DFT results

Within HSE06 on r2SCAN geometries, interstitial Na at the core of the 30° Shockley partial dislocation with Zn core atoms in cubic zinc telluride (space group F-43m, cubic) (Burgers vector 1/6⟨112⟩, line along ⟨110⟩, glide plane (111), core structure: glide set, unreconstructed, one defect per 17.3 Å of line) (remark: the same calculation in r2SCAN missed its lab check in Si; the core shifts or is rebuilt, so it depends on the defects' spacing; includes the potential of a charged line, which depends on the cell) is found to have a segregation energy from the bulk (charge state +1) to the dislocation core (charge state -1), Fermi level at mid-gap, sign chosen so that positive means attraction of 0.15 eV and a defect–dislocation binding energy for q = +1, positive for attraction of -0.08 eV.

Within HSE06, Au adatom on free-standing monolayer WSi2N4 (remark: not checked against measurements) is found to have a ΔH_f(q = 0) vs fcc Au of 2.86 eV.

the gas-phase reaction MoO2(acac)2 + cyclo[NHSiH2NHSiH2] → MoO2(cyclo[NSiH2NHSiH2])(acac) + Hacac (second reactant: a molecular model of a silazane ring of two Si; surface modeled: silicon nitride; Hacac: acetylacetone (enol), acac: acetylacetonate) was studied in ωB97M-V//ωB97X-D3(BJ) (remark: not checked against measurements; a structure keeps a stray imaginary mode), where its ΔH of reaction at 298 K equals 39.5 kJ/mol, its ΔG_r at 1 bar and 100 °C equals 30.4 kJ/mol, its ΔG_r at 1 bar and 200 °C equals 28.4 kJ/mol, its ΔG_r at 1 bar and 300 °C equals 26.5 kJ/mol and its ΔG_r at 1 bar and 400 °C equals 24.8 kJ/mol.

Within r2SCAN, an O atom (bonded to 1 In and 2 Ga; 1.76 Å from the defect) at interstitial H (charge +1; as a hydroxyl; nearest metals Ga at 2.5 Å, In at 2.6 Å, Ga at 2.6 Å, Ga at 2.7 Å and In at 2.8 Å) in indium gallium oxide (amorphous, 1 In per 5 Ga) (remark: such values missed their lab check; a learned potential made the glass) is found to have a ¹⁷O quadrupole coupling constant (C_Q) of 4.88 MHz and an EFG tensor asymmetry of 0.31.